[DFT-r2SCAN] Al2PSb (space group Pmc21), +1.2% uniaxial strain along [001] (remark: doubtful): static relative permittivity = 11
[DFT-PBEsol] NaCaInF₆ (sodium calcium indium fluoride) (space group P3, no. 143): static relative permittivity = 10